Calculated properties

Crystal  System  Theory  Remark  Thermochemical threshold energy at 0 K [eV]
the gas-phase dissociative ionization e⁻ + RhCp(vtms)(CO) → Rh(vtms)(CO) + Cp⁺ + 2 e⁻  vtms: vinyltrimethylsilane  r²SCAN-D4//ωB97X-D3(BJ)  not checked against measurements  11.67
gas-phase dissociative ionization e⁻ + CrO2H(NMe2) → CrO2(NMe2) + H⁺ + 2 e⁻  -  CCSD(T)//ωB97X-D3(BJ)  not checked against measurements; some of this molecule's thresholds have a large triples correction; spin-contaminated  16.30
electron-impact cracking of HfCl<sub>3</sub>(OAc) gas to HfCl<sub>3</sub>⁺ + OAc + 2e⁻  -  CCSD(T)//ωB97X-D3(BJ)  not checked against measurements  13.59
gas-phase DEA to TiCl<sub>4</sub>(py) forming TiCl<sub>3</sub>(py)⁻ + Cl  py: pyridine  r²SCAN-D4//ωB97X-D3(BJ)  not checked against measurements  1.73
gas-phase dissociative electron attachment e⁻ + BMe3(thf) → BMe2(thf) + CH3⁻  thf: tetrahydrofuran  B2GP-PLYP-D3(BJ)//ωB97X-D3(BJ)  not checked against measurements  4.20
gas-phase reaction e⁻ + WCl<sub>5</sub>·THF → [WCl<sub>4</sub>·THF]⁺ + Cl + 2 e⁻  thf: tetrahydrofuran  B2GP-PLYP-D3(BJ)//ωB97X-D3(BJ)  not checked against measurements  10.02
gas-phase dissociative ionization e⁻ + ZrCl3(dmae) → ZrCl2(dmae)⁺ + Cl + 2 e⁻  dmae: 2-dimethylaminoethoxo  B2GP-PLYP-D3(BJ)//ωB97X-D3(BJ)  not checked against measurements  10.60
gas-phase dissociative ionization e⁻ + ZnCpMe → ZnCp + CH3⁺ + 2 e⁻  -  CCSD(T)//ωB97X-D3(BJ)  not checked against measurements  12.92
the gas-phase dissociative ionization e⁻ + Si(OMe)3(dmae) → Si(OMe)3 + dmae⁺ (rearranged) + 2 e⁻  dmae: 2-dimethylaminoethoxo  PBE0-D3(BJ)//ωB97X-D3(BJ)  not checked against measurements  9.86
gas-phase dissociative electron attachment e⁻ + TiCl3(Me-amd) → TiCl2(Me-amd) + Cl⁻  Me-amd: N,N'-dimethylacetamidinato  PBE0-D3(BJ)//ωB97X-D3(BJ)  not checked against measurements  -0.20
the gas-phase dissociative ionization e⁻ + ScH(NMe2)2 → ScH(NMe2)⁺ + NMe2 + 2 e⁻  -  ωB97M-V//ωB97X-D3(BJ)  not checked against measurements  9.62
gas-phase dissociative ionization e⁻ + MnCp(C2Me2)(CO) → Mn(C2Me2)(CO) + Cp⁺ + 2 e⁻  C2Me2: 2-butyne  PBE0-D3(BJ)//ωB97X-D3(BJ)  not checked against measurements; a ground state's spin is unsure  11.40
the gas-phase ion-pair formation e⁻ + YCl2(NiPr2) → YCl(NiPr2)⁺ (rearranged) + Cl⁻ + e⁻  -  PBE0-D3(BJ)//ωB97X-D3(BJ)  not checked against measurements  7.16
gas-phase dissociative electron attachment e⁻ + MnCp(CO)2(PF3) → MnCp(CO)2 + PF3⁻  -  r²SCAN-D4//ωB97X-D3(BJ)  not checked against measurements; the double hybrid and the other functionals disagree; a ground state's spin is unsure  2.44
gas-phase dissociative ionization e⁻ + Cu(acac)(C2Me2) → Cu(C2Me2) + acac⁺ (rearranged) + 2 e⁻  C2Me2: 2-butyne, acac: acetylacetonato  PBE0-D3(BJ)//ωB97X-D3(BJ)  not checked against measurements  12.86
gas-phase dissociative ionization e⁻ + Si(nPr)(OMe)3 → Si(nPr)(OMe)2 + OCH3⁺ (rearranged) + 2 e⁻  -  CCSD(T)//ωB97X-D3(BJ)  not checked against measurements  12.47